Computed values

MgCu2SiS4 (space group I-42m) was studied in r2SCAN+rVV10, where its enthalpy of formation equals -0.85 eV/atom.